DFT results

When antifluorite rubidium monoxide (3 3 1) (Rb termination above O, from the bulk band edges) is calculated with HSE06, the E_vac − E_VBM is 2.57 eV.
When In at the Ga position neighboring N at the As position in gallium(III) arsenide is calculated with r²SCAN, the E_bind (In_Ga^{×} + N_As^{×} ⇌ (In_Ga-N_As)^{×}, energy cost of separating the pair) is 0.30 eV.